Calculated properties

Formula & Space group & Case & Method & Remark & Result \\
\hline
Si-terminated ZrSi₂(021) surface with an adsorbed layer of atomic zirconium (lattice constants c < a < b) & - & 0.92 nm² cell & RPBE//rev-vdW-DF2 & not checked against measurements; the surface itself rearranges; at best metastable in rev-vdW-DF2; may be far too high, as forms that rebuild the surface were set aside & E_f per adsorbate at 13.1 nm⁻² (average, referenced to bulk Zr) 0.00 eV \\
gas-phase dissociation SiMe(NH2)3 → Si(NH2)3 + CH3 & - & - & PBE0-D3(BJ)//ωB97X-D3(BJ) & not checked against measurements & bond dissociation energy (BDE) at 0 K 3.85 eV \\
amorphous InGaZnO_x (In/Ga/Zn molar ratio 1/3/2) & - & Ga atom (bonded to 4 O at 1.81 to 1.87 Å), defect-free, quenched sample 7 & LAK on r2SCAN geometries & such values missed their lab check; a learned potential made the glass; the sign means little, as η is near 1 & ⁷¹Ga quadrupolar coupling constant C_Q -13.7 MHz \\
initially bare Si(111), with adatoms and rest atoms (2×2), after adsorbing 15.6 H per nm² & - & 1.53 nm² cell & r2SCAN+rVV10 & a rebuilt layer, which a real surface needn't reach & avg. Bader partial charge, added H on 1 Si -0.67 e; d(H-Si), mean for added H bonded to 1 Si 1.488 Å \\
amorphous InGaZnO_x (In/Ga/Zn molar ratio 1/3/6) & - & H atom (neighbours Zn at 1.71 Å (which has 4 O), Zn at 1.72 Å (4 O); nearest O at 2.43 and 2.46 Å) with the most spin in its sphere at interstitial H (charge 0; as H on metal; nearest metals Zn at 1.7 Å, Zn at 1.7 Å, Ga at 2.5 Å, Zn at 2.9 Å and In at 3.4 Å) & LAK on r2SCAN geometries & a learned potential made the glass; the structure isn't a minimum in HSE06; this form is never the stable one in HSE06 & isotropic ¹H HFCC 719 MHz; A_min(¹H) (hyperfine principal value of smallest magnitude) 717 MHz; A_mid(¹H) (hyperfine principal value of intermediate magnitude) 719 MHz; ¹H hyperfine interaction along the principal axis of strongest coupling 721 MHz \\
amorphous SiO₂ with 4.1 Si-CH₃ groups/nm² & - & C atom (in C7H6O; bonded to H and 2 C; one of 5 alike) of reacted benzaldehyde (turned into C8H9O (with CH3 from the slab, on Si)), coverage 0.69 per nm² & PBEsol ΔSCF on r2SCAN+rVV10 geometries & its lab check passed, but had no case like this; one small patch, and a learned potential made the glass; other products may be lower & binding energy E_b of the carbon 1s level with respect to the vacuum level of the surface without adsorbates (calibrated to one measured line) 289.17 eV \\
gas-phase ion-pair formation e⁻ + GaMe2Br → GaMeBr⁺ + CH3⁻ + e⁻ & - & - & ωB97M-V//ωB97X-D3(BJ) & not checked against measurements & thermodynamic threshold energy at 0 K 9.97 eV \\
gallium(III) nitride & - & migration of the Cl interstitial, path: the lowest for long-range travel, charge +1 & DFT (PBEsol) & a rival form or path lies close; not checked against measurements & ΔV_m (> 0 if the migration barrier rises under compression) 1.7 Å³; slope of migration energy vs. tensile biaxial strain in the (001) plane -215 meV/%; smallest signed change in migration barrier per unit tensile strain over all orientations, uniaxial stress along [100] -115 meV/%; (∂E_m/∂ε)_max over orientations, uniaxial stress along [100], tension positive 15 meV/% \\
purple gold & Fm-3m, cubic & migration of the H interstitial, at the highest saddle for diffusion in three dimensions, H next to 2 Al and 2 Au & DFT (r2SCAN) & rough, from a coarse k-mesh & trace of the relaxation volume tensor 3.4 Å³ \\
a free-standing (112) film of 8 cation layers cut from tetragonal (P42/nmc) Hf0.5Zr0.5O2 & - & indexed on a 3.6 × 3.6 × 5.2 Å cell, Hf and Zr in alternate planes, with 4 H2O taken up on each face per 37 Å² cell & one-shot HSE06 on r2SCAN+rVV10 orbitals and geometries & this method missed its lab check; it may have no barrier to the lower form; sensitive to the arrangement of H; only metastable; the k-mesh can miss a band edge & ionisation energy from the bulk band edge (mean of both faces) 7.03 eV \\
[Y(H₂O)₈]³⁺(aq) + C₂H₃O₂⁻(aq) ⇌ [Y(C₂H₃O₂)(H₂O)₆]²⁺(aq) + 2 H₂O & - & ligand, in any protonation state: acetate & ωB97M-V/C-PCM//B3LYP-D4 with no outer waters & the same calculation in ωB97M-V/SMD missed its lab check & log10 of the association constant at 25 °C 13.8 \\
MgAl2O4 spinel & Fd-3m & Cl on O's site, in the growth that favours it most, with chemical potentials relative to the elements of -2.88 eV for Cl and -5.51 eV for O & r2SCAN with HSE06 band edges & not converged with the cell's size; not checked against measurements & E_form at the VBM (q = +1) -2.21 eV; E_form at the VBM (q = -1) 12.44 eV; formation energy (E_F = E_g/2) 1.39 eV \\